Calculations on the etch step (*CH2)SiF3 + HF(g) + H2O(g) → *CH3 + H2O(g) + SiF4(g) (HF breaking the last Si-C back bond, with H2O as the proton's relay) on hydroxylated (101) face of α-cristobalite (SiO2) bearing 4.9 Q³ silanols per nm² (1.63 nm² surface cell) with r²SCAN+rVV10 yield a lower-bound value of the transition structure's imaginary frequency of 388 cm⁻¹.